According to PBE0-D3(BJ)//ωB97X-D3(BJ), the gas-phase abstraction InCl3 + CH3 → InCl2 + CH3Cl has an enthalpy of reaction at 298 K of -0.3 kJ/mol.
According to ωB97M-V//ωB97X-D3(BJ), the gas-phase reaction HfCpCl3 + Si(OH)(NH2)3 → Hf(OSi(NH2)3)Cl3 + CpH (second reactant: a molecular model of a silanol on nitride; surface modeled: silicon nitride) (remark: not checked against measurements; the new group bends back onto the metal, which a surface may not allow) has an enthalpy of reaction at 298 K of -26.7 kJ/mol, a ΔG of reaction at 100 °C and 1 bar of -19.8 kJ/mol, a ΔG of reaction at 200 °C and 1 bar of -17.2 kJ/mol, a ΔG of reaction at 300 °C and 1 bar of -14.4 kJ/mol and a ΔG of reaction at 400 °C and 1 bar of -11.5 kJ/mol.
According to r²SCAN-D4//PBE0-D3(BJ), the gas-phase reaction Co(MeCp)2 + H2O → Co(MeCp)(OH) + MeCpH (remark: not checked against measurements; a ground state's spin is unsure) has a reaction enthalpy at 298 K of 136.4 kJ/mol.
At the PBE0-D3(BJ) level, the gas-phase reaction Al(iPr-amd)Cl2 → Al(CH3CH(CH3)NC(CH3)NCHCH3)Cl2 + CH3 (iPr-amd: N,N'-diisopropylacetamidinate) (remark: not checked against measurements) shows a reaction enthalpy at 298 K of 312.2 kJ/mol and a molar reaction entropy at 298 K, 1 bar of 181 J/(mol K).
At the PBE0-D3(BJ) level, the gas-phase reaction Ir(thd)(cod) + NH3 → Ir(NH2)(cod) + Hthd (cod: 1,5-cyclooctadiene, thd: 2,2,6,6-tetramethyl-3,5-heptanedionato) (remark: not checked against measurements; a species has a lower, rearranged form) shows a reaction enthalpy at 298 K of 170.9 kJ/mol and a ΔS of reaction at T = 298 K and p = 1 bar of 65 J/(mol K).
According to PBE0-D3(BJ)//ωB97X-D3(BJ), the homogeneous gas reaction in which CuI and Al(CH₃)₃ swap ligands to yield Cu(CH₃) and Al(CH₃)₂I (remark: not checked against measurements) has an enthalpy of reaction at 298 K of 23.2 kJ/mol.
According to ωB97M-V//PBE0-D3(BJ), the gas-phase reaction Ir(thd)(CO)2 + H2 → IrH(CO)2 + Hthd (thd: 2,2,6,6-tetramethyl-3,5-heptanedionato) (remark: not checked against measurements) has a reaction enthalpy at 298 K of 183.2 kJ/mol, a Gibbs free energy of reaction at 298 K and 1 bar of 155 kJ/mol, a Gibbs free energy of reaction at 500 K and 1 bar of 135 kJ/mol and a Gibbs free energy of reaction at 700 K and 1 bar of 116 kJ/mol.
At the PW6B95-D3(BJ)//ωB97X-D3(BJ) level, the gas-phase formation of Ta(SiCl₃)F₄ and SiCl₃F from TaF₅ and Si₂Cl₆ by silylation (remark: not checked against measurements) shows an enthalpy of reaction at 298 K of 32.8 kJ/mol.
According to r²SCAN-D4//PBE0-D3(BJ), the gas-phase reaction Rh(Me-amd)(C2H4)2 + NH3 → Rh(NH2)(C2H4)2 + HMe-amd (Me-amd: N,N'-dimethylacetamidinato) (remark: not checked against measurements) has a reaction enthalpy at 298 K of 123.9 kJ/mol.
According to PBE0-D3(BJ)//ωB97X-D3(BJ), the gas-phase reaction RuCp2 + SiF(OSiH3)3 → RuCpF + Si(OSiH3)3(cyclo[CHCHCHCHCH]) (second reactant: a molecular model of a fluoride; surface modeled: silica) (remark: not checked against measurements) has an enthalpy of reaction at 298 K of 369.4 kJ/mol.
At the PW6B95-D3(BJ)//ωB97X-D3(BJ) level, the homogeneous gas reaction in which Al(CH₃)₂Cl and Si₂H₆ swap ligands to yield AlH(CH₃)₂ and SiH₃SiH₂Cl (remark: not checked against measurements) shows an enthalpy of reaction at 298 K of 87.1 kJ/mol.
At the r²SCAN-D4//PBE0-D3(BJ) level, the gas-phase reaction Pt(CH2CHCH2)2 → Pt(CH2CHCH2) + CH2CHCH2 (remark: not checked against measurements) shows a reaction enthalpy at 298 K of 373.3 kJ/mol.